{"formula": "cubic VPbO3", "sg": "Pm-3m, No. 221", "xc": "GGA-PBEsol", "crystal density [g/cm3]": 8.872, "average nearest-neighbor distance [Å]": 2.087, "unit-cell parameter a [Å]": 3.855, "⟨dNN⟩ (Pb site, 12-fold coordination) [Å]": 2.726}
{"formula": "RuCoMn3Ge3", "sg": "P6_322, No. 182", "xc": "GGA-PBEsol", "crystal density [g/cm3]": 8.477, "average nearest-neighbor distance [Å]": 2.434, "unit-cell parameter a [Å]": 6.983, "lattice parameter c [Å]": 5.035, "⟨dNN⟩ (Ru site, 8-fold coordination) [Å]": 2.491}
{"formula": "Cr2Cu2Sr2TeS5", "sg": "Pm, No. 6", "xc": "r²SCAN", "crystal density [g/cm3]": 4.634, "average nearest-neighbor distance [Å]": 2.496, "unit-cell parameter a [Å]": 8.064, "unit-cell parameter b [Å]": 3.817, "lattice parameter c [Å]": 8.426, "∠(a, c) of the conventional cell [°]": 106.4}
{"formula": "PtSnNbTe6", "sg": "R3, No. 146", "xc": "r2SCAN+rVV10", "crystal density [g/cm3]": 7.411, "average nearest-neighbor distance [Å]": 2.746, "unit-cell parameter a [Å]": 7.194, "lattice parameter c [Å]": 17.58, "⟨dNN⟩ (Te site, 3-fold coordination) [Å]": 2.847}
{"formula": "HfSe2", "sg": "Pnma", "xc": "HSE", "crystal density [g/cm3]": 9.116, "average nearest-neighbor distance [Å]": 2.753, "unit-cell parameter a [Å]": 7.118, "unit-cell parameter b [Å]": 3.994, "lattice parameter c [Å]": 8.622, "average distance from the Se site to its first coordination shell [Å]": 2.770, "expt.": "HfSe2 (P-3m1): density 7.46 g/cm³"}
{"formula": "AlMo7", "sg": "Fm-3m, No. 225", "xc": "GGA-PBEsol", "crystal density [g/cm3]": 9.427, "average nearest-neighbor distance [Å]": 2.792, "unit-cell parameter a [Å]": 7.896, "⟨dNN⟩ (Mo site, 12-fold coordination) [Å]": 2.792}
{"formula": "Zn2BeSe2Te", "sg": "P3m1, No. 156", "xc": "HSE", "crystal density [g/cm3]": 5.143, "average nearest-neighbor distance [Å]": 2.391, "unit-cell parameter a [Å]": 4.013, "lattice parameter c [Å]": 19.69, "⟨dNN⟩ (Be site, 4-fold coordination) [Å]": 2.375}
{"formula": "V5W3", "sg": "P4/mmm", "xc": "r²SCAN", "crystal density [g/cm3]": 11.78, "average nearest-neighbor distance [Å]": 2.638, "unit-cell parameter a [Å]": 3.061, "lattice parameter c [Å]": 12.13, "average distance from the V site to its first coordination shell [Å]": 2.794}
{"formula": "Ga2In3Sb4As", "sg": "I-4m2, No. 119", "xc": "r²SCAN", "crystal density [g/cm3]": 5.550, "average nearest-neighbor distance [Å]": 2.691, "unit-cell parameter a [Å]": 4.454, "lattice parameter c [Å]": 31.55, "⟨dNN⟩ (Sb site, 4-fold coordination) [Å]": 2.744}
{"formula": "SnCuNi3Ca2Si", "sg": "P3m1, No. 156", "xc": "r²SCAN", "crystal density [g/cm3]": 5.216, "average nearest-neighbor distance [Å]": 2.526, "unit-cell parameter a [Å]": 4.173, "lattice parameter c [Å]": 9.848, "⟨dNN⟩ (Sn site, 6-fold coordination) [Å]": 2.445}
{"formula": "Ir7Mo", "sg": "P-6m2, No. 187", "xc": "GGA-PBEsol", "crystal density [g/cm3]": 21.12, "average nearest-neighbor distance [Å]": 2.696, "unit-cell parameter a [Å]": 5.471, "lattice parameter c [Å]": 4.372, "⟨dNN⟩ (Ir site, 12-fold coordination) [Å]": 2.716}
{"formula": "CTe2", "sg": "Pnma", "xc": "HSE06+D3", "crystal density [g/cm3]": 3.880, "average nearest-neighbor distance [Å]": 1.898, "unit-cell parameter b [Å]": 7.524, "lattice parameter c [Å]": 6.493, "average distance from the Te site to its first coordination shell [Å]": 1.898}
{"formula": "CoMoNb", "sg": "P1, No. 1", "xc": "GGA-PBEsol", "crystal density [g/cm3]": 9.544, "average nearest-neighbor distance [Å]": 2.491, "unit-cell parameter a [Å]": 5.269, "unit-cell parameter b [Å]": 5.646, "lattice parameter c [Å]": 6.227}
{"formula": "ZrBaO3", "sg": "P2_1/m, No. 11", "xc": "HSE", "crystal density [g/cm3]": 4.140, "average nearest-neighbor distance [Å]": 2.086, "unit-cell parameter a [Å]": 5.961, "unit-cell parameter b [Å]": 5.736, "lattice parameter c [Å]": 6.799, "∠(a, c) of the conventional cell [°]": 107.4, "expt.": "ZrBaO3 (cubic perovskite, Pm-3m): density 6.24 g/cm³"}
{"formula": "AlGa6N2Sb5", "sg": "Cm, No. 8", "xc": "r²SCAN", "crystal density [g/cm3]": 5.619, "average nearest-neighbor distance [Å]": 2.329, "unit-cell parameter a [Å]": 13.09, "unit-cell parameter b [Å]": 4.075, "lattice parameter c [Å]": 12.04, "∠(a, c) of the conventional cell [°]": 94.82}
{"formula": "Sn3HfS4Se4", "sg": "Pm, No. 6", "xc": "r2SCAN+rVV10", "crystal density [g/cm3]": 5.472, "average nearest-neighbor distance [Å]": 2.604, "unit-cell parameter a [Å]": 6.501, "unit-cell parameter b [Å]": 3.727, "lattice parameter c [Å]": 12.26, "∠(a, c) of the conventional cell [°]": 90.42}
{"formula": "CoPdFe6Pt2Ni6", "sg": "Cm", "xc": "GGA-PBEsol", "crystal density [g/cm3]": 11.03, "average nearest-neighbor distance [Å]": 2.481, "unit-cell parameter a [Å]": 10.22, "unit-cell parameter b [Å]": 5.096, "lattice parameter c [Å]": 8.800, "∠(a, c) of the conventional cell [°]": 125.2}
{"formula": "HgSn2Pb3Te6", "sg": "C2/m, No. 12", "xc": "GGA-PBEsol", "crystal density [g/cm3]": 8.020, "average nearest-neighbor distance [Å]": 3.118, "unit-cell parameter a [Å]": 19.59, "unit-cell parameter b [Å]": 4.470, "lattice parameter c [Å]": 8.865, "∠(a, c) of the conventional cell [°]": 103.2}
{"formula": "NbZr4N5", "sg": "R-3m, No. 166", "xc": "r²SCAN", "crystal density [g/cm3]": 7.439, "average nearest-neighbor distance [Å]": 2.269, "unit-cell parameter a [Å]": 3.222, "lattice parameter c [Å]": 39.32, "⟨dNN⟩ (Nb site, 6-fold coordination) [Å]": 2.245}
{"formula": "MnZnSc4Se8", "sg": "F-43m", "xc": "r²SCAN", "crystal density [g/cm3]": 4.562, "average nearest-neighbor distance [Å]": 2.557, "unit-cell parameter a [Å]": 11.07, "⟨dNN⟩ (Mn site, 4-fold coordination) [Å]": 2.517}
{"formula": "Sc2Ti2CrAl3", "sg": "I-4m2", "xc": "r²SCAN", "crystal density [g/cm3]": 3.921, "average nearest-neighbor distance [Å]": 2.759, "unit-cell parameter a [Å]": 4.571, "lattice parameter c [Å]": 12.92, "⟨dNN⟩ (Cr site, 8-fold coordination) [Å]": 2.755}
{"formula": "Cu5Mg", "sg": "P-62m, No. 189", "xc": "r²SCAN", "crystal density [g/cm3]": 7.574, "average nearest-neighbor distance [Å]": 2.551, "unit-cell parameter a [Å]": 4.540, "lattice parameter c [Å]": 4.201, "⟨dNN⟩ (Cu site, 12-fold coordination) [Å]": 2.601}
{"formula": "PtLi7", "sg": "Fm-3m", "case": "+2% biaxial strain in the (001) plane", "xc": "r²SCAN", "crystal density [g/cm3]": 3.256, "longest Li–neighbour distance in the first coordination sphere [Å]": 2.854, "relative change in the (001) interplanar spacing [%]": -3.578}
{"formula": "GaNiPd2", "sg": "P4/mmm, No. 123", "xc": "r²SCAN", "crystal density [g/cm3]": 10.44, "average nearest-neighbor distance [Å]": 2.640, "unit-cell parameter a [Å]": 3.913, "lattice parameter c [Å]": 3.545, "⟨dNN⟩ (Pd site, 12-fold coordination) [Å]": 2.682}
{"formula": "BiGaCdSe", "sg": "R3m, No. 160", "xc": "r²SCAN", "crystal density [g/cm3]": 6.412, "average nearest-neighbor distance [Å]": 2.593, "unit-cell parameter a [Å]": 4.417, "lattice parameter c [Å]": 21.62, "⟨dNN⟩ (Bi site, 4-fold coordination) [Å]": 2.753}
{"formula": "Na2BrI", "sg": "P4/mmm, No. 123", "xc": "GGA-PBEsol", "crystal density [g/cm3]": 3.555, "average nearest-neighbor distance [Å]": 3.085, "unit-cell parameter a [Å]": 4.375, "lattice parameter c [Å]": 6.169, "shortest Na nearest-neighbor distance [Å]": 3.085}
{"formula": "SnCdO2", "sg": "I-42d, No. 122", "xc": "r²SCAN", "crystal density [g/cm3]": 6.139, "average nearest-neighbor distance [Å]": 2.249, "unit-cell parameter a [Å]": 5.161, "lattice parameter c [Å]": 10.69, "⟨dNN⟩ (Sn site, 4-fold coordination) [Å]": 2.287}
{"formula": "PtW3", "sg": "Pm-3n, No. 223", "xc": "GGA-PBEsol", "crystal density [g/cm3]": 19.96, "average nearest-neighbor distance [Å]": 2.568, "unit-cell parameter a [Å]": 4.990, "⟨dNN⟩ (W site, 14-fold coordination) [Å]": 2.899}
{"formula": "FeRbF6", "sg": "R-3m, No. 166", "xc": "r²SCAN", "crystal density [g/cm3]": 3.532, "average nearest-neighbor distance [Å]": 1.905, "unit-cell parameter a [Å]": 7.522, "lattice parameter c [Å]": 7.348, "⟨dNN⟩ (Fe site, 6-fold coordination) [Å]": 1.760}
{"formula": "CuIr2", "sg": "P2/m, No. 10", "xc": "GGA-PBEsol", "crystal density [g/cm3]": 18.51, "average nearest-neighbor distance [Å]": 2.593, "unit-cell parameter a [Å]": 4.625, "unit-cell parameter b [Å]": 2.677, "lattice parameter c [Å]": 6.492, "∠(a, c) of the conventional cell [°]": 90.14}
{"formula": "Pd3B2", "sg": "Imma, No. 74", "xc": "GGA-PBEsol", "crystal density [g/cm3]": 9.409, "average nearest-neighbor distance [Å]": 2.121, "unit-cell parameter a [Å]": 2.925, "unit-cell parameter b [Å]": 5.745, "lattice parameter c [Å]": 14.32, "average distance from the Pd site to its first coordination shell [Å]": 2.189}
{"formula": "Ir10VNb", "sg": "C2/m, No. 12", "xc": "r²SCAN", "crystal density [g/cm3]": 19.97, "average nearest-neighbor distance [Å]": 2.676, "unit-cell parameter a [Å]": 7.712, "unit-cell parameter b [Å]": 7.732, "lattice parameter c [Å]": 6.076, "∠(a, c) of the conventional cell [°]": 108.5}